α-cristobalite SiO2(101) with 4.9 single silanols per nm², surface O atom (bonded to H and Si, and to Ta of the adsorbate; level with the adsorbate-free surface's top heavy atom) beside the adsorbed product of the step O-TaCl4* + AlMe3 → O-TaMeCl3* + AlMe2Cl (earlier: TaCl5 binds at O-H and loses Cl as HCl), coverage 0.61 per nm²; r2SCAN+rVV10 (remark: the product may have lower forms); oxygen–hydrogen bond length 0.97 Å; oxygen–silicon bond length 1.66 Å; d(O–Ta_ads) 2.53 Å
HfO₂ (amorphous, 6.7 surface OH per nm²), surface O atom (bonded to H and Hf, and to Hf of the adsorbate; 0.9 Å below the adsorbate-free surface's top heavy atom) beside the adsorbed product of the step O-HfCl3* + H2O → O-HfCl2(OH)* + HCl (earlier: HfCl4 binds at O-H and loses Cl as HCl), adsorption density 0.84 nm⁻²; r2SCAN+rVV10 (remark: one small patch, and a learned potential made the glass; the product may have lower forms); oxygen–hydrogen bond length 0.96 Å; oxygen–hafnium bond length 2.18 Å; d(O–Hf_ads) 2.08 Å